| formula | system | functional | remark | ligand uptake energy (negative = exothermic) [eV] |
|---|---|---|---|---|
| GaN(0001) with three Cl for every four top Ga atoms | reaction Ga(tfac)* + Cl* + Htfac(g) → Ga(tfac)2* + HCl(g) (tfac = trifluoroacetylacetonate) at a top Ga atom (originally bonded to 3 N and 2 Cl), A = 1.05 nm² per surface cell | HSE06-D3(BJ)//r2SCAN+rVV10 | not checked against measurements; a state may be metastable; crowded by its periodic images; the polar slab has an unscreened field | 2.99 |